Computed values

roterbärite (CuPdBiSe$_3$), (010) surface, 11.9-Å-thick slab; DFT-PBEsol; electron affinity 4.99 eV
RbCaSb, (100) slab, t ≈ 11 Å, outermost Ca atoms replaced with Sr; vdW-DF3-opt2; electron affinity 2.49 eV
CdHg$_2$SSe$_2$(100) surface (space group Cmc2$_1$), 12.8-Å-thick slab; vdW-DF2; electron affinity 5.26 eV
PbCd$_3$Se$_2$Te$_2$(010) surface (space group Amm2), 15.1-Å-thick slab; HSEsol; electron affinity 3.61 eV
ordered CdS$_{0.75}$Se$_{0.25}$(010) surface (space group C2/m), 3.9-Å-thick slab; BEEF-vdW; electron affinity 4.58 eV
Ga3PAs2 (space group Cc), (010) surface, 17.8 Å film; DFT-r2SCAN; electron affinity 4.06 eV
Cd$_2$HgS$_2$Se(010) surface (space group Imm2), 4.2-Å-thick slab; rev-vdW-DF2; electron affinity 4.11 eV
Ac$_2$SiBr$_2$ (space group P$\bar{3}$m1), 2D sheet, thickness of 2 layers; rev-vdW-DF2; electron affinity 4.36 eV
FeTi2O5 (space group Cmcm), (001) surface, 10.0 Å film; r2SCAN+rVV10; electron affinity 3.50 eV
LaCrOSe$_2$(010) surface (space group C2/m), 7.7-Å-thick slab; DFT-HSE06; electron affinity 3.46 eV
FeSeS(001) surface (space group P2$_1$3), 5.5-Å-thick slab; DFT-HSE06; electron affinity 3.28 eV
TiSn$_3$S$_3$Se$_5$ (space group Pm), 2D sheet, 1L; r2SCAN+D3(BJ) (remark: doubtful); electron affinity 5.90 eV
silver tricyanomethanide (space group Ima2), 2D sheet, thickness of 2 layers; HSE06+D3(BJ); electron affinity 2.18 eV
magnesium sesquicarbide(010) surface (space group C2/m), 11.6-Å-thick slab; DFT-r2SCAN; electron affinity 2.18 eV
NaCoNi2O6 (space group C2/m), (010) surface, 12.5 Å film; DFT-HSE06; electron affinity 4.73 eV
CsRbTe$_3$(110) surface (space group Cmc2$_1$), 13.7-Å-thick slab; DFT-r2SCAN; electron affinity 2.97 eV
RaSr2F6 (space group I4/mmm), (100) surface, 4.2 Å film; DFT-HSE06; electron affinity 0.92 eV
MgPbSnSe$_3$(11$\bar{2}$0) surface (space group P3m1), 6.2-Å-thick slab; DFT-PBEsol; electron affinity 4.17 eV
SnSSe (space group P2/m), 2D sheet, 1L; rev-vdW-DF2; electron affinity 5.46 eV
Mg$_2$CdZnO$_4$(100) surface (space group I$\bar{4}$2m), 11.8-Å-thick slab; DFT-r2SCAN; electron affinity 5.94 eV
LuSeO$_3$Cl(010) surface (space group Pnma), 6.8-Å-thick slab; DFT-r2SCAN; electron affinity 2.56 eV
La2Ti2O7, (110) film, about 12 Å thick (on the ordered crystal's own axes), with S for the outermost O; DFT-PBEsol; electron affinity 3.38 eV
Mg$_2$Pb$_2$Se$_3$Te(010) surface (space group P1), 8.3-Å-thick slab; DFT-PBEsol; electron affinity 3.56 eV
MgHgZnTe$_3$(010) surface (space group Cm), 4.5-Å-thick slab; BEEF-vdW; electron affinity 3.65 eV
SrWO4 (space group Cmc21), (110) surface, 11.2 Å film; HISS (remark: doubtful: the cells may differ in a second way, such as a distortion that only some of them made, so their differences needn't come from the stated change); electron affinity 2.37 eV
BiAlO3, (001) film, about 10 Å thick (on the ordered crystal's own axes), with Y for the outermost Bi; HISS+SOC; electron affinity 2.70 eV
MgAuP (space group P3m1), (11-20) surface, 8.2 Å film; DFT-PBEsol; electron affinity 4.12 eV
BaO$_6$Cl$_2$(010) surface (space group Fdd2), 13.3-Å-thick slab; r2SCAN+rVV10; electron affinity 1.51 eV
ordered Sn$_{0.5}$Ge$_{0.25}$Si$_{0.25}$(010) surface (space group Pm), H-passivated thin film, t = 10.6 Å; DFT-r2SCAN; electron affinity 3.52 eV
TlScGeBr6 (space group P312), (11-20) surface, thickness t = 14.0 Å; DFT-r2SCAN; electron affinity 3.67 eV
MgCd$_2$Zn$_2$Se$_5$(11$\bar{2}$0) surface (space group R3m), 6.2-Å-thick slab; r2SCAN+D3(BJ)-ATM; electron affinity 3.69 eV
strontium arsenide(0001) surface (space group P$\bar{3}$m1), 13.5-Å-thick slab; DFT-PBEsol; electron affinity 2.04 eV